SiH2Cl2 adsorbed on the bare (111) facet of Pd (coverage 0.95 per nm², reacted: split into SiCl2 (on Pd) and 2 × H (on Pd), 2 Si-H bonds opened) was studied in rev-vdW-DF2, where its shortest Si(adsorbate)-Pd(surface) bond length equals 2.27 Å.